Computed values

r²SCAN predicts that HgPu₂O₂ (I4/mmm, tetragonal) has a V/N of 19.9 A^3/atom. r²SCAN predicts that YSc₂O₄ (Cmcm, orthorhombic) has a V/N of 11.8 A^3/atom. r2SCAN+rVV10 predicts that C18H15BrNO3P (P-1) has a V/N of 10.8 A^3/atom. r2SCAN+rVV10 gives Cs₂Cu₂AuI₆ (C2/m, monoclinic) a V/N of 37.3 A^3/atom. r2SCAN+U+rVV10 gives CsSrMn₂Br₈ (P3̄, trigonal) a V/N of 34.5 A^3/atom. r2SCAN+rVV10 predicts that C₈H₄ClNO₂Te (P2₁/c, monoclinic) has a V/N of 12.4 A^3/atom. r²SCAN predicts that Y₃Ga₉Al₂ (Immm, orthorhombic) has a V/N of 18.8 A^3/atom. r²SCAN predicts that Ni2InGa (P63/mmc) has a V/N of 14.2 A^3/atom.